Computed values

At the GGA-PBEsol level, tetragonal Ba₂GaPdRh (space group P4/nmm, No. 129) shows a Voigt–Reuss–Hill shear modulus of 15.71 GPa, a modulus of elasticity (Hill average) of 41.06 GPa, an elastic constant C11 of 76.65 GPa, an elastic constant C12 of 33.60 GPa, an elastic constant C13 of 18.76 GPa and an elastic constant C33 of 42.59 GPa.
According to BEEF-vdW, ScPoBr (space group Pmmn) has a Voigt–Reuss–Hill shear modulus of 8.59 GPa, a modulus of elasticity (Hill average) of 22.09 GPa and a polycrystalline Poisson's ratio ν (Hill average) of 0.285.
At the MACE-MPA-0 (machine-learned potential) level, rhombohedral Hf₂N₄NbTi (space group R3m, No. 160) shows a Voigt–Reuss–Hill shear modulus of 127.1 GPa, a modulus of elasticity (Hill average) of 331.1 GPa, an elastic constant C11 of 446.5 GPa, an elastic constant C12 of 185.1 GPa, an elastic constant C13 of 215.1 GPa and an elastic constant C33 of 385.8 GPa.
According to EAM (force field), monoclinic Mo₄W₃ (space group C2/m, No. 12) has a Voigt–Reuss–Hill shear modulus of 137.8 GPa, a modulus of elasticity (Hill average) of 357.5 GPa, a polycrystalline Poisson's ratio ν (Hill average) of 0.297, a polycrystalline longitudinal sound velocity of 5.834 km/s, a polycrystalline shear wave velocity of 3.136 km/s and a Debye temperature from elastic constants of 415.1 K.
At the GGA-PBEsol level, rhombohedral BaLaPSe (space group R3m, No. 160) shows a Voigt–Reuss–Hill shear modulus of 31.83 GPa, a modulus of elasticity (Hill average) of 80.12 GPa, an elastic constant C11 of 95.93 GPa, an elastic constant C12 of 30.12 GPa, an elastic constant C13 of 39.27 GPa and an elastic constant C33 of 88.73 GPa.
At the PET-OMat-S (machine-learned potential) level, Nb6CoRh (space group Pm-3) shows a Voigt–Reuss–Hill shear modulus of 90.14 GPa, a modulus of elasticity (Hill average) of 233.6 GPa, an elastic constant C11 of 387.0 GPa, an elastic constant C12 of 92.66 GPa, an elastic constant C44 of 64.20 GPa and a polycrystalline Poisson's ratio ν (Hill average) of 0.296.
According to PET-OMat-S (machine-learned potential), orthorhombic MgNi₅ (space group Cmmm, No. 65) has a Voigt–Reuss–Hill shear modulus of 74.37 GPa, a modulus of elasticity (Hill average) of 192.3 GPa, a polycrystalline Poisson's ratio ν (Hill average) of 0.293, a polycrystalline longitudinal sound velocity of 5.778 km/s, a polycrystalline shear wave velocity of 3.127 km/s and a Debye temperature from elastic constants of 459.5 K.
At the SevenNet-l3i5 (machine-learned potential) level, tetragonal C₂HfN₃Ti₄ (space group I4mm, No. 107) shows a Voigt–Reuss–Hill shear modulus of 159.0 GPa, a modulus of elasticity (Hill average) of 398.6 GPa, an elastic constant C11 of 489.2 GPa, an elastic constant C12 of 206.7 GPa, an elastic constant C13 of 140.6 GPa and an elastic constant C33 of 479.7 GPa.
At the PET-OMat-S (machine-learned potential) level, tetragonal AgHf₂Pd₃ (space group P4mm, No. 99) shows a Voigt–Reuss–Hill shear modulus of 48.17 GPa, a modulus of elasticity (Hill average) of 129.9 GPa, an elastic constant C11 of 177.0 GPa, an elastic constant C12 of 148.0 GPa, an elastic constant C13 of 101.4 GPa and an elastic constant C33 of 227.9 GPa.
At the PET-OMat-S+D3(BJ) (machine-learned potential) level, monoclinic Bi₂SSe₂ (space group C2/m, No. 12) shows a Voigt–Reuss–Hill shear modulus of 18.52 GPa, a modulus of elasticity (Hill average) of 47.44 GPa and a polycrystalline Poisson's ratio ν (Hill average) of 0.281.
According to PET-OMAD-S (machine-learned potential), tetragonal MoPd₈ (space group I4/mmm, No. 139) has a Voigt–Reuss–Hill shear modulus of 71.75 GPa, a modulus of elasticity (Hill average) of 193.0 GPa, an elastic constant C11 of 317.5 GPa, an elastic constant C12 of 125.2 GPa, an elastic constant C13 of 177.2 GPa and an elastic constant C33 of 270.1 GPa.
At the GGA-PBEsol level, rhombohedral Cl₂CsTl (space group R3m, No. 160) shows a Voigt–Reuss–Hill shear modulus of 6.66 GPa, a modulus of elasticity (Hill average) of 17.84 GPa, an elastic constant C11 of 23.72 GPa and an elastic constant C12 of 14.69 GPa.